Compound & Symmetry & Case & Method & Remark & Result \\
\hline
bare monoclinic ZrO2(001) & - & ordered monolayer of the phosphonic acid C10H6F17O3P (R-PO(OH)2 → RPO3H* + H*, R = 1H,1H,2H,2H-perfluorodecyl, H* on a surface anion) & r²SCAN+rVV10 on rev-vdW-DF2 geometries & this kind of calculation missed its lab check; at one density or more, protons moved, so the layer isn't quite the equation's product; at one density or more, includes a rearrangement of the surface; at one density or more, the reference surface relaxed to a lower form & surface coverage that minimizes the energy per molecule (out of 1.86, 2.48 and 3.73) 1.86 molecules/nm² \\
amorphous In-Ga-Zn oxide (In:Ga:Zn = 2:3:1) & - & Ga atom (neighbours O at 1.80, 1.82, 1.90 and 1.92 Å; nearest metal In at 3.00 Å), defect-free, quenched sample 3 & r²SCAN ΔSCF & not checked against measurements; a learned potential made the glass & Ga 2p chemical shift in binding energy, referenced to the average of all Ga sites in the defect-free film 0.03 eV \\
reaction Ru(PhEt)(chd)(g) + 7 N2H4(g) → Ru(s) + 14 HCN(g) + 16 H2(g) & - & PhEt: ethylbenzene, chd: 1,3-cyclohexadiene & optB88-vdW//rev-vdW-DF2 & this method missed its lab check, putting depositions too far uphill & E$_{elec}$(products) − E$_{elec}$(reactants) 15.37 eV; free energy change of the reaction at 200 °C, 1 bar of each gas -4.00 eV; free energy change of the reaction at 300 °C, 1 bar of each gas -7.11 eV; free energy change of the reaction at 400 °C, 1 bar of each gas -10.26 eV \\
ZrSSe (S-Zr-Se from the top) on HfSe$_{2}$ in the AbC AbC stacking & - & site letters run upward, cations lowercase and anions uppercase, layers constrained to equal in-plane lattice constants & rev-vdW-DF2 & not checked against measurements & valence band edge referenced to the upper vacuum level -5.659 eV; vacuum-aligned CBM (top-side vacuum reference) -5.343 eV \\
gas-phase dissociation AsMe2(SiMe3)⁺ → AsMe2⁺ + SiMe3 & - & - & ωB97M-V//ωB97X-D3(BJ) & not checked against measurements & dissociation energy D_0 3.34 eV \\
tantalum disilicide & P6$_{2}$22 & free-standing 1.13 nm thick (10-11) film, atomic layers: 29, termination: Si on both faces, as-cut spacing to next Si layer: 0.67 Å, temperature: 300 K, transport direction: [1$\bar{2}$10] & RPBE on rescaled r²SCAN geometries & not checked against measurements & ballistic conductance per unit width for a Fermi level shift of -0.2 eV 4.46 G₀/nm; ballistic conductance per unit width for a Fermi level shift of -0.1 eV 3.86 G₀/nm; ballistic conductance per unit width for a Fermi level shift of +0.1 eV 2.93 G₀/nm; ballistic conductance per unit width for a Fermi level shift of +0.2 eV 2.30 G₀/nm \\
non-crystalline Al$_{2}$O$_{3}$ layer over a non-crystalline InGaZnO$_{4}$ underlayer & - & added N atom (bonded to 1 O at 1.48 Å, 1 Ga at 1.85 Å, 1 Al at 1.89 Å and 1 In at 2.24 Å; 0.4 Å into the amorphous InGaZnO4 from the interface) at an O vacancy with 2 N in place of 2 O beside it (charge +2; 0.8 Å into the amorphous InGaZnO4 from the interface) in a stack & HSE06 ΔSCF & atoms' shifts narrowly missed their lab check; one small model of the interface; includes a wider rearrangement of the stack & N 1s core-electron binding energy (CEBE) relative to E$_{v}$ of amorphous InGaZnO$_{4}$, after one-point calibration to experiment 396.11 eV \\
Rh(acac)(CO)2 adsorbed on Rh(111) precovered with 3.8 CO per nm² & - & 1.57 nm² cell, acac: acetylacetonate & rev-vdW-DF2 & - & length of the longest Rh-C bond within the adsorbed species 2.05 Å \\
hafnium dioxide & Pca2$_{1}$ & F-C pair (F$_\text{O}$–C$_\text{O}$), charge 0, spin 1/2, on the O site with 3 Hf at a mean 2.10 Å and the O site with 4 Hf at a mean 2.18 Å, about C1 symmetry, nucleus: Hf with 6 O at 2.07 to 2.30 Å and 1 C at 2.23 Å, 2.23 Å from the atom with the most spin & DD-PBE0 on HSE06 geometries & this charge is never the stable one; the electron may be partly the host's own & integrated spin magnetization in the atom's Voronoi volume 0.047 electrons \\
beta-trisilicon tetranitride & - & vacancy-O pair (V$_\text{N}$–O$_\text{N}$), first N site 3-coordinate by Si, mean 1.73 Å, second N site 3-coordinate by Si, mean 1.74 Å, spin-only moments 0 μB (charge +2) and 1 μB (charge +1), charge +1 in a higher-lying local minimum & DD-r²SCAN & one charge is never the lowest (negative U); the pair isn't bound at some charges; such barriers missed their lab check, and real ones can be far lower & activation barrier for capture of an electron at charge +2, Marcus model 1.45 eV; classical barrier for hole capture at charge state +1 (configuration-coordinate diagram) 2.23 eV; Marcus barrier for hole capture in charge state +1 1.82 eV \\
amorphous oxide with a metal composition of In:Ga:Zn = 1:3:6 & - & O atom (bonded to 1 Ga and 3 Zn at 1.87 to 2.03 Å), pristine structure from quench run 8 & HSE06 on r²SCAN geometries & such values missed their lab check; a learned potential made the glass & ¹⁷O quadrupolar coupling constant C_Q -2.22 MHz \\
amorphous GaZnO_x (Ga/Zn = 1/5) & - & O atom (neighbours Ga at 1.94 Å (which has 3 O), Zn at 1.99 Å (4 O), Zn at 2.04 Å (4 O), Zn at 2.05 Å (4 O); 3.47 Å from the defect) at an O vacancy holding one H (charge -1; as H on metal; the missing O was bonded to 1 Ga and 3 Zn; nearest metals Ga at 1.6 Å, Zn at 1.7 Å, Zn at 2.1 Å, Zn at 2.2 Å and Zn at 3.0 Å) & HSE06 ΔSCF on r²SCAN geometries & not checked against measurements; a learned potential made the glass; it may ionize in a larger cell; metals trap two of the electrons, and in HSE06 such forms are almost never as stable as charge +1; without the cell's charged background, about 0.2 eV higher per unit of positive charge & O 1s chemical shift in binding energy, referenced to the average of all O sites in the defect-free film -0.14 eV \\
alpha-Al2O3 & R-3c & Ca on Al's site next to N on O's site, charge -1, spin 1/2, about C1 symmetry, nucleus: N with 3 Al at 1.86 to 1.96 Å and 1 Ca at 2.31 Å, part of the defect and with the most spin & HSE06 & - & ¹⁴N HFC principal value A$_{ii}$ (lowest in magnitude) -18.0 MHz; intermediate-magnitude principal value of the ¹⁴N hyperfine tensor -18.3 MHz; largest-magnitude principal component of the nitrogen-14 hyperfine interaction 100 MHz; core-polarization correction to the ¹⁴N Fermi-contact hyperfine coupling -38.7 MHz \\
otherwise H-covered Si(001)-2×1 with rebonded SB steps & - & reaction BCl3(g) → BCl2* + Cl* (dissociative adsorption) at the two atoms of the upper terrace's last dimer (bare Si and bare Si), 4.73 nm² cell & RPBE//r²SCAN+rVV10 & not checked against measurements; a bare dimer is flat rather than buckled in some state & binding energy before reaction (negative if bound) 0.27 eV; E(product) − E(separated reactants) -1.69 eV \\
OH-terminated anatase TiO$_{2}$(001) (4.7 terminal OH nm⁻²) & - & O atom (bonded to Mo, and to Ti of the surface) of intact adsorbed MoO2Cl2, adsorbed at an areal density of 0.78/nm² & r²SCAN on r²SCAN+rVV10 geometries & the real surface's full reconstruction is left out & Bader charge on O in the ground state -0.94 e; O Bader charge (core-hole state, incl. hole charge) -0.63 e; Bader electron gain ΔN of the adsorbate in response to core ionization (overestimates the transferred charge) 0.28 \\
oxidation by aqueous H$_{2}$O$_{2}$ plus HCl of the Si-Si back bond of Si(OH)F-Si on an edge of an H-capped Si10 cluster ((100) model) & - & 3 more explicit waters, c(etchant) = 1 mol/L, etchant preassembled, oxidation in multiple steps & r²SCAN-D4/SMD//B3LYP-D4 & this method missed its lab check; in ωB97M-V/SMD it lies below a neighboring minimum, so is no barrier from that side & ΔG(separated reactants → TS1) for Si-O formation with 2 H transfers at 25 °C 42.1 kJ/mol \\
gaseous BMe2(SiMe3) & - & name: dimethyl(trimethylsilyl)borane & B2GP-PLYP-D3(BJ)//ωB97X-D3(BJ) & not checked against measurements; more diffuse functions might bind the anion more; the ion is at best metastable & EA (adiabatic) -0.12 eV; vertical detachment energy of the anion 0.20 eV \\
rock-salt zirconium mononitride & Fm$\bar{3}$m & Ti on the Zr site (Ti$_\text{Zr}$) & PBEsol & not checked against measurements & elastic dipole P, with P$_{ij}$ = P δ$_{ij}$ (positive for expansion of the host) -7.3 eV \\
O vacancy near the a-Al$_{2}$O$_{3}$/ZnO(11$\bar{2}$0) interface & - & d = 0.5 Å from interface 1 into a-Al$_{2}$O$_{3}$, first shell 2 Al / 1 Zn & HSE06 & one site in one model; shallow levels aren't counted; a lower structure may be missing & sole stable charge state within the ZnO band gap 2 e \\
isolated Co adatom on a 1T-PtS$_{2}$ monolayer & - & - & rev-vdW-DF2 & the same calculation in r2SCAN+rVV10 missed its lab check on barriers & hopping barrier along the easiest diffusion direction 0.245 eV \\
bare Mo(110) & - & N atom (bonded to 2 C and Ta, and to Mo of the surface; one of 2 alike) of intact adsorbed Ta(NtBu)(NEt2)3, coverage 0.65 per nm² & PBEsol ΔSCF on r²SCAN+rVV10 geometries & its lab check passed, but had no case like this & N 1s binding energy (referenced to the Fermi level, calibrated to one measured line) 398.41 eV \\
tantalum heminitride & P$\bar{3}$1m & P interstitial (P$_\text{i}$), host N forced off its site and replaced there by P, exposed to 1 bar PH$_{3}$ + 1 bar H$_{2}$, compound formation suppressed & RPBE on rescaled r²SCAN geometries & not checked against measurements; the lowest interstitial has a host atom off its site, which may take a high barrier to reach; in the undisturbed crystal it would dissolve less, bind to vacancies more strongly and perhaps move faster & log10 of the phosphorus solubility (atoms per host atom) at 100 °C -32.4; log10 of the phosphorus solubility (atoms per host atom) at 400 °C -17.8; log10 of the phosphorus solubility (atoms per host atom) at 800 °C -10.9 \\
cobalt metal & P6$_{3}$/mmc & fully relaxed (11$\bar{2}$2)[$\bar{1}$$\bar{1}$23] shear deformation & RPBE & - & true shear stress at a shear strain of 1.4% 1.56 GPa; true shear stress at a shear strain of 3.5% 3.81 GPa; true shear stress at a shear strain of 7% 7.05 GPa; true shear stress at a shear strain of 10.5% 9.17 GPa; true shear stress at a shear strain of 12.2% 9.62 GPa; true shear stress at a shear strain of 14% 9.48 GPa \\
HfF4(-111) & - & reaction Hf* + 4 F* + SiCl4(g) → Hf vacancy + HfF3Cl(g) + SiFCl3(g) at a top Hf atom (originally bonded to 6 F), 1.78 nm² cell & r²SCAN+rVV10 & this method missed its lab check on which materials etch & ΔE$_{rxn}$ per atom removed (overall reaction) 2.60 eV \\